Simulation summary

H$_{2}$/Ni(111) adsorption system by detailed balance with unit sticking on r²SCAN+rVV10//rev-vdW-DF2 (remark: the same calculation in rev-vdW-DF2 missed its lab check on binding energies) → log10 of the desorption rate constant in s⁻¹ (200 °C) 10.9, log10 of the desorption rate constant in s⁻¹ (300 °C) 11.4, log10 of the desorption rate constant in s⁻¹ (400 °C) 11.7